According to harmonic transition-state theory on r2SCAN+rVV10//rev-vdW-DF2, the reaction Ru(cymene)(chd)* → Ru(chd)* + cymene* on Ru(0001) precovered with 5.7 NH per nm² (1.59 nm² cell, chd: 1,3-cyclohexadiene, cymene: p-cymene) (remark: the same calculation in rev-vdW-DF2 missed its lab check on clean surfaces' barriers; the path may rise further; any barrier to entering the layer is left out; only an estimate, as no saddle converged; may be too fast, as any rise to the separated fragments isn't counted) has a log10 of the reactive sticking coefficient at 300 °C, neglecting site blocking by the layer of -3.4.

According to harmonic transition-state theory on r2SCAN+rVV10//rev-vdW-DF2, the reaction Ni(iPr-amd)2* → Ni(iPr-amd)* + iPr-amd* on Al/Ni-terminated NiAl(110) precovered with 21.9 Ni per nm² (1.64 nm² cell, iPr-amd: N,N'-diisopropylacetamidinate) (remark: the same calculation in rev-vdW-DF2 missed its lab check on clean surfaces' barriers; the barrier may be far too high, as the path may not begin at the reactant's lowest pose; the surface itself rearranges; may include the slab's own magnetism; the program warned about an electronic state; may be too fast, as any rise to the separated fragments isn't counted) has a log10 of the reaction probability per incident gas molecule at 300 °C of 0.0.

According to harmonic transition-state theory on optB88-vdW//rev-vdW-DF2, Br loss from TaBr5* to give TaBr4* and Br* on the Si-terminated (10-12) facet of TaSi2 already carrying 6.5 I adatoms per nm² (cell cross-section 1.53 nm^2) (remark: the same calculation in rev-vdW-DF2 missed its lab check on clean surfaces' barriers; the surface itself rearranges; the layer rearranges into a higher form than its reference, and a lower one may exist; the search may have missed a lower arrangement of the layer; only an estimate, as no saddle converged; may be too fast, as any rise to the separated fragments isn't counted) has a log10 of the reactive sticking coefficient at 300 °C, neglecting site blocking by the layer of -12.4.

At the harmonic transition-state theory on RPBE//rev-vdW-DF2 level, W(CH3)6* dissociation into W(CH2)(CH3)5* and H* on the Si-terminated (112) surface of tetragonal WSi2 with 4.8 preadsorbed I atoms per nm² (cell cross-section 1.24 nm^2) (remark: the surface itself rearranges; the layer rearranges into a higher form than its reference, and a lower one may exist; a lower path, on which other bonds change too, may exist; only an estimate, as no saddle converged; may be too fast, as any rise to the separated fragments isn't counted) shows a log10 of the reactive sticking coefficient at 300 °C, neglecting site blocking by the layer of -40.1.

At the harmonic transition-state theory on r2SCAN+rVV10//rev-vdW-DF2 level, the decomposition of surface-bound NbI5 to surface-bound NbI4 and I on Si-terminated NbSi2(10-12) bearing an I precoverage of 5.2 per nm² (cell cross-section 1.53 nm^2) (remark: the same calculation in rev-vdW-DF2 missed its lab check on clean surfaces' barriers; any barrier to entering the layer is left out; only an estimate, as no saddle converged; may be too fast, as any rise to the separated fragments isn't counted) shows a log10 of the reactive sticking coefficient at 300 °C, neglecting site blocking by the layer of 0.0.

According to harmonic transition-state theory on RPBE//rev-vdW-DF2, the loss of one H atom from adsorbed N2H4 to the Mo(321) surface, leaving NH2NH* and H*, at a N(CH3)2 precoverage of 3.6 per nm² (cell cross-section 1.11 nm^2) (remark: any barrier to entering the layer is left out) has a log10 of the reactive sticking coefficient at 300 °C, neglecting site blocking by the layer of -8.9.

At the harmonic transition-state theory on r2SCAN+rVV10//rev-vdW-DF2 level, the dissociation of AlH(CH3)2* into Al(CH3)2* and H* on the Al-terminated θ-CuAl2(001) surface precovered with 6.8 I atoms/nm² (cell cross-section 1.46 nm^2) (remark: the same calculation in rev-vdW-DF2 missed its lab check on clean surfaces' barriers; the surface itself rearranges; the layer rearranges into a higher form than its reference, and a lower one may exist; any barrier to entering the layer is left out) shows a log10 of the reactive sticking coefficient at 300 °C, neglecting site blocking by the layer of -2.9.

According to harmonic transition-state theory on rev-vdW-DF2, the elementary step HF* → F* + H* on the Al-terminated Al3Ti(110) surface bearing 15.0 pre-adsorbed F per nm² (cell cross-section 1.4 nm^2) (remark: this method missed its lab check on clean surfaces' barriers; the layer has a lower arrangement that the search missed; the barrier may be too high, as the path starts above the reactants' lowest state; the surface itself rearranges; counts from the reactant's rearranged layer; the top may be too high, as its layer is in a higher form than the reactant's; may include a further rebuilding of the surface; a lower path, on which other bonds change too, may exist; the saddle is mainly another motion than the bond's breaking) has a log10 of the reactive sticking coefficient at 300 °C, neglecting site blocking by the layer of -15.3.

At the harmonic transition-state theory on RPBE//rev-vdW-DF2 level, the reaction Sc(Me-amd)3* → Sc(CH3NC(CH3)NCH2)(Me-amd)2* + H* on Al/Sc-terminated Al3Sc(111) precovered with 10.3 Sc per nm² (2.03 nm² cell, Me-amd: N,N'-dimethylacetamidinate) (remark: the barrier may be too high, as the path starts above the reactants' lowest state; the surface itself rearranges; may be too fast, as any rise to the separated fragments isn't counted) shows a log10 of the reaction probability per incident gas molecule at 300 °C of 0.0.

According to harmonic transition-state theory on RPBE//rev-vdW-DF2, the reaction Ru(EtCp)2* → Ru(cyclo[C(CHCH3)CHCHCHCH])(EtCp)* + H* on Al-terminated RuAl(100) precovered with 13.6 H per nm² (cell cross-section 1.61 nm^2) (remark: any barrier to entering the layer is left out; may be too fast, as any rise to the separated fragments isn't counted) has a log10 of the reactive sticking coefficient at 300 °C, neglecting site blocking by the layer of -16.7.

At the harmonic transition-state theory on optB88-vdW//rev-vdW-DF2 level, the surface reaction Rh(acac)3(ads) → Rh(acac)2(ads) + acac(ads) on Rh(211) at an initial O coverage of 5.6 nm⁻² (1.78 nm² cell, acac: acetylacetonate) (remark: the same calculation in rev-vdW-DF2 missed its lab check on clean surfaces' barriers; any barrier to entering the layer is left out; DFT didn't follow the whole path; may be too fast, as any rise to the separated fragments isn't counted) shows a log10 of the reactive sticking coefficient at 300 °C, neglecting site blocking by the layer of -0.1.

At the harmonic transition-state theory on RPBE//rev-vdW-DF2 level, Ir(acac)3(ads) → Ir(CH3C(O)CC(CH3)O)(acac)2(ads) + H(ads) on CH3-precovered Ir(111) (3.7 CH3/nm²) (1.61 nm² cell, acac: acetylacetonate) (remark: any barrier to entering the layer is left out; may be too fast, as any rise to the separated fragments isn't counted) shows a log10 of the reactive sticking coefficient at 300 °C, neglecting site blocking by the layer of -41.8.

At the harmonic transition-state theory on optB88-vdW//rev-vdW-DF2 level, the cleavage of SiCl4* into SiCl3* and Cl* on the (100) face of Co/Si-terminated CoSi predosed with 3.2 Me-amd per square nanometre (1.56 nm² cell, Me-amd: N,N'-dimethylacetamidinate) (remark: the same calculation in rev-vdW-DF2 missed its lab check on clean surfaces' barriers; the layer has a lower arrangement that the search missed; the barrier may be too low, as DFT didn't follow the whole path; a lower path may have been missed; any barrier to entering the layer is left out; may be too fast, as any rise to the separated fragments isn't counted) shows a log10 of the reactive sticking coefficient at 300 °C, neglecting site blocking by the layer of -0.5.

At the harmonic transition-state theory on rev-vdW-DF2 level, the reaction MoO2Br2* → MoOBr2* + O* on Si-terminated tetragonal MoSi2(112) precovered with 5.6 I per nm² (1.24 nm² cell) (remark: this method missed its lab check on clean surfaces' barriers; the barrier may be too high, as the path starts above the reactants' lowest state; the surface itself rearranges; the layer rearranges into a higher form than its reference, and a lower one may exist; the search may have missed a lower arrangement of the layer; may be too fast, as any rise to the separated fragments isn't counted) shows a log10 of the reactive sticking coefficient at 300 °C, neglecting site blocking by the layer of 0.0.

At the harmonic transition-state theory on rev-vdW-DF2 level, dissociation of adsorbed MoO2Br2 into MoO2Br* and Br* on Si-terminated Mo3Si(110) bearing 7.4 CH3 per nm² (cell cross-section 1.35 nm^2) (remark: this method missed its lab check on clean surfaces' barriers; the layer has a lower arrangement that the search missed; the surface itself rearranges; the layer rearranges into a higher form than its reference, and a lower one may exist; may be too fast, as any rise to the separated fragments isn't counted) shows a log10 of the reactive sticking coefficient at 300 °C, neglecting site blocking by the layer of -9.2.